Calculated properties

Sc₂Mn₂SiGe [Pmn2₁] was studied in PBEsol+DMFT (remark: not the ground state), where its largest long-lived d-shell local moment in the paramagnetic state equals 3.094 Bohr magnetons and its highest instantaneous on-site magnetic moment of the d electrons equals 3.360 Bohr magnetons.

Within DD-RSH-CAM, Ge substituting for Si in orthorhombic BeSiN2 [Pna21] (1 in 8) is found to have a calculated largest eigenvalue gap in the neighborhood of the Fermi level of 7.575 eV and a calculated energy gap between occupied and unoccupied states of 7.575 eV.

Within DFT-r2SCAN, the (112̄0) face of Ti₂TaNbC₃ [R3m] (4.6 Å thin film) is found to have a density of electronic states g(E) within roughly 0.2 eV on either side of the Fermi level of 0.667 states/eV per atom.

C substituting for N (site 3 of 8) in InAlN2 [Pm] (1 in 16) was studied in DFT-r2SCAN, where its net spin magnetization integrated over the cell equals 0.998 Bohr magnetons and its maximum site-projected spin moment equals 0.299 Bohr magnetons.